First-principles data

At the r2SCAN shifted to the HSE06 gap level, ordered K0.5Na1.5AuP in #6 shows a static refractive index n(0) of 3.01, a clamped-ion dielectric permittivity ε(∞) of 9.05, a RI at 589 nm of 2.92, a birefringence in the long-wavelength limit of 1.051, a birefringence value (Δn) at λ = 589 nm of 1.001 and an optical absorption edge at 1 μm⁻¹ (direct transitions only) of 1.29 eV.
At the r2SCAN meta-GGA level, Y5RhSe4 in I4/mmm shows a shear modulus of 43.1 GPa, a modulus of elasticity of 110 GPa, a Poisson's ratio of 0.27, a volumetric mass density of 5.98 g/cm³, a bulk modulus B of 79.9 GPa and a universal elastic anisotropy (A_U) of 0.89.
At the r2SCAN meta-GGA level, Ir4MnTi3 in #123 shows a theoretical SOC-corrected band gap of 0.00 eV.
At the r2SCAN+rVV10 level, Ba2GaSnS5 in Cmc21 shows an average Bader charge of Ba of 1.48 e, an average Bader charge of Ga of 1.26 e, an average Bader charge of Sn of 1.34 e and an average Bader charge of S of -1.11 e.
According to r2SCAN meta-GGA, ZnCu4Pd7 in #164 has a maximum ρλ over the transport axes of 17.2 ×10⁻¹⁶ Ω m².
According to r2SCAN+U, NpNiYO6 in #163 has an electric field gradient V_zz at O of -3.66 ×10²¹ V/m², an O quadrupolar asymmetry parameter η_Q of 0.67, a magnitude of the O quadrupole coupling constant of 2.27 MHz and an O NQR frequency ν_NQR (highest line) of 0.634 MHz.
According to r2SCAN meta-GGA, ZnIr2Co in #160 has an ε_1 at 633 nm of -9.2 and an imaginary relative permittivity (2nk) at 633 nm of 29.
According to r2SCAN meta-GGA, Sc3AuGa2 in P4/mmm has a n(Sc 3d) per atom summed over filled states of 1.9, a band center ε_3d − E_F of occupied Sc states of -2.25 eV, a n(Au 5d) per atom summed over filled states of 9.6, a band center ε_5d − E_F of occupied Au states of -5.30 eV, a n(Ga 4s) per atom summed over filled states of 1.3 and a band center ε_4s − E_F of occupied Ga states of -6.81 eV.
According to r2SCAN+SOC, CdZn4Te4S in Imm2 has a magnitude of the valence-band spin splitting of 0.00 meV, a conduction-electron spin splitting of 0.00 meV and a conduction-band spin-splitting coefficient α of 0.10 eV Å.
According to r2SCAN meta-GGA, Sn7Ce3 in #65 has a net magnetization of 0.00 μ_B/atom.
At the r2SCAN meta-GGA level, Au4PdBa7 in #8 shows a V/N of 39.8 Å^3/atom.
At the r2SCAN+U level, PaCrBi2O6 in #1 shows a theoretical minimum direct band gap of 1.53 eV and a theoretical SOC-corrected band gap of 1.21 eV.